Calculations on gaseous Rh(C5Me5)(CO)⁻ (doublet, anion of: carbonyl(pentamethylcyclopentadienyl)rhodium) with ωB97X-D3(BJ) yield a length of the shortest bond between central Rh and ligand C of 1.804 angstrom, a largest Rh–C separation between centre and ligand of 2.336 angstrom and a C-Rh-C5Me5 angle of 151 degrees.
With ωB97X-D3(BJ), we obtain for gaseous RhCp(CO)(PF3)⁻ (doublet, anion of: carbonyl(cyclopentadienyl)(trifluorophosphine)rhodium) a length of the shortest bond between central Rh and ligand C of 1.872 angstrom, a largest Rh–C separation between centre and ligand of 2.659 angstrom, a Rh–P distance of 2.095 angstrom, a C–Rh–Ct angle (Ct = cyclopentadienyl centroid) of 130 °, a θ(C–Rh–P) of 96 ° and a Cp–Rh–P bond angle of 133 °.
With ωB97X-D3(BJ), we obtain for gaseous Rh(allyl)3⁺ (doublet, cation of: tris(allyl)rhodium) a length of the shortest bond between central Rh and ligand C of 2.165 angstrom, a largest Rh–C separation between centre and ligand of 2.325 angstrom, a smallest allyl-Rh-allyl angle of 107 degrees and a largest allyl-Rh-allyl angle of 129 degrees.
With ωB97X-D3(BJ), we obtain for gaseous RhCp(CO)(SMe2) (name: carbonyl(cyclopentadienyl)(dimethyl sulfide)rhodium) a length of the shortest bond between central Rh and ligand C of 1.826 angstrom, a largest Rh–C separation between centre and ligand of 2.293 angstrom, a Rh–S distance of 2.273 angstrom, a C–Rh–Ct angle (Ct = cyclopentadienyl centroid) of 139 °, a θ(C–Rh–S) of 92 ° and a Cp–Rh–S bond angle of 129 °.
Calculations on gaseous Rh(C5Me5)(cod) (name: (1,5-cyclooctadiene)(pentamethylcyclopentadienyl)rhodium) with ωB97X-D3(BJ) yield a length of the shortest bond between central Rh and ligand C of 2.090 angstrom, a largest Rh–C separation between centre and ligand of 2.270 angstrom and a C5Me5-Rh-cod angle of 179 degrees.
Calculations on gaseous RhCp(CO)(PF3) with PBE0-D3(BJ) yield a r_min(Rh–C), centre to ligand of 1.845 angstrom, a longest Rh-C bond length, centre to ligand of 2.286 angstrom, a Rh-P bond distance, center to ligand of 2.127 angstrom, an intrinsic atomic orbital charge on the central Rh of 0.36 e and a net atomic charge of the central rhodium atom by Bader partitioning of 0.26 e.
With ωB97X-D3(BJ), we obtain for gaseous Rh(C5Me5)(C2H4) (name: (ethylene)(pentamethylcyclopentadienyl)rhodium) a length of the shortest bond between central Rh and ligand C of 2.055 angstrom, a largest Rh–C separation between centre and ligand of 2.256 angstrom and a C2H4-Rh-C5Me5 angle of 146 degrees.
Calculations on gaseous RhCp(NMe3)⁺ (doublet, cation of: (cyclopentadienyl)(trimethylamine)rhodium) with ωB97X-D3(BJ) yield a length of the shortest bond between central Rh and ligand C of 2.137 angstrom, a largest Rh–C separation between centre and ligand of 2.239 angstrom, a Rh–N distance of 2.103 angstrom and a Cp–Rh–N bond angle of 139 °.
Calculations on gaseous RhCp(C2H4)⁺ (doublet, cation of: (cyclopentadienyl)(ethylene)rhodium) with ωB97X-D3(BJ) yield a length of the shortest bond between central Rh and ligand C of 2.133 angstrom, a largest Rh–C separation between centre and ligand of 2.237 angstrom and a C2H4-Rh-Cp angle of 135 degrees.
With ωB97X-D3(BJ), we obtain for gaseous Rh(allyl)⁻ (doublet, anion of: (allyl)rhodium) (remark: more diffuse functions might bind the anion more) a length of the shortest bond between central Rh and ligand C of 2.034 angstrom and a largest Rh–C separation between centre and ligand of 2.046 angstrom.